Simulation summary

According to GGA-PBE, BaAl2HfO6 (P4/mmm) (at 2.5 GPa) has a volume per atom of 10.6 Å³ per atom.